Calculated properties

HISS predicts that AgHF2 in P63/mmc has a calculated band-gap energy of 4.66 eV.

r²SCAN predicts that Fe2RuSr3O9 in P-3m1 ((11-20) in-plane biaxial strain of +1%, no out-of-plane cell relaxation) has a mean nearest-neighbour (NN) spacing of 2.107 angstrom, a min. Sr–1NN distance of 2.750 angstrom and a distance from strontium to the furthest atom in its first coordination sphere of 2.800 angstrom.

PBEsol predicts that MoCo2Al in Fm-3m (spins 90° spiral) has a mean density of states in a window of roughly ±0.4 eV centred on E_F of 1.071 states/eV per atom, a largest atomic spin magnetic moment of 0.932 μ_B and a relative energy vs. the run started with all spins parallel of 31.21 meV per Co atom.

r²SCAN predicts that AgTiGe2 in P4/nmm (in the unit cell of HfAgGe2) has an elastic stiffness c33 of 110.7 GPa, an elastic stiffness c44 of 44.55 GPa, a Voigt-Reuss-Hill Poisson ratio ν_VRH of 0.275, a longitudinal wave velocity of the polycrystalline aggregate of 4.449 km s⁻¹, a speed of sound (shear waves, polycrystal) of 2.479 km s⁻¹ and a Debye temperature derived from elastic moduli of 315.1 K.

MACE-MPA-0 (machine-learned potential) gives BiGaTe2 in R-3m a volume of 32.2 Å³/atom.

PBEsol gives Mo5Zr3 in Im-3m (remark: without LO-TO splitting) a top zone-centre optical mode of 234 cm⁻¹.

SOGGA predicts that Cd2Zn3Se3Te2 in R3m has an E_f of -0.43 eV/atom.

r2SCAN+D3(BJ) predicts that TiZrHfTe6 in Cm (under uniaxial strain of +2% in the [010] direction) has a lattice constant a of 14.89 angstrom, a cell parameter along the b axis of 3.985 angstrom, a c of 9.511 angstrom, a D_calc of 6.695 g/cm3, a mean nearest-neighbour (NN) spacing of 2.828 angstrom and a min. Zr–1NN distance of 2.864 angstrom.